## tetragonal TlSrHfTaO6 [P4/nmm]
r2SCAN meta-GGA results
shear modulus of elasticity: 103 GPa
Young's modulus E: 260 GPa

## rhombohedral Ti2PTe2 [R-3m]
r²SCAN+rVV10 results
shear modulus of elasticity: 28 GPa
Young's modulus E: 70 GPa

## HfN [P63/mmc]
DFT (PBEsol) results
shear modulus of elasticity: 172 GPa
Young's modulus E: 428 GPa
lab value: HfN (cubic, Fm-3m): shear modulus 202 GPa; HfN (rock salt, Fm-3m): Young's modulus 411 GPa

## orthorhombic Ga3AsS3 [Pmm2]
r2SCAN meta-GGA results
shear modulus of elasticity: 27 GPa
Young's modulus E: 68 GPa